First-principles data

| formula | space group | case | functional | remark | energy difference ΔE with respect to the P4mm phase [meV atom⁻¹] |
|---|---|---|---|---|---|
| tetragonal Ba2 O6 Ti1 Zr1 | P4mm, tetragonal | space group Cm before optimization | PW91 | doubtful: it includes the strain energy of another functional's geometry | -0.04 |
| cubic bismuth scandate | Pm-3m, cubic | - | PBE | doubtful: it includes the strain energy of another functional's geometry | 199.0 |
| rhombohedral barium titanate | - | - | rigid-ion Morse (force field) | - | 0.00 |
| tausonite (strontium titanate) | - | - | PBEsol | - | 0.20 |
| cubic PbTiO3 | Pm-3m | started as Pmmm | r²SCAN | doubtful: it includes the strain energy of another functional's geometry | 27.54 |
| rhombohedral O6 Pb2 Sn1 Zr1 | R3m, rhombohedral | - | SCAN | doubtful: it includes the strain energy of another functional's geometry | -17.86 |
| L10 NiFe | P4/mmm | - | optB88-vdW | doubtful: it includes the strain energy of another functional's geometry | -29.08 |
| orthorhombic Ca1 Nb2 O6 Pb1 | Amm2, orthorhombic | - | MACE-MPA-0 (machine-learned potential) | - | 1.91 |
| tetragonal lead zirconate | I4/m, tetragonal | - | MACE-MPA-0 (machine-learned potential) | - | 15.12 |
| CuInO2 | Pna21 | - | PBE+D4 | doubtful: it includes the strain energy of another functional's geometry | -122.4 |